| crystal | case | functional | remark | ⁶⁷Zn NMR quadrupolar coupling parameter C_Q [MHz] | electric field gradient asymmetry parameter |
|---|---|---|---|---|---|
| amorphous InGaZnO4 of low density (5.53 g/cm³) | Zn atom (bonded to 5 O at 1.90 to 2.36 Å), defect-free, quenched sample 5 | r2SCAN | such values missed their lab check; a learned potential made the glass | 19.3 | 0.83 |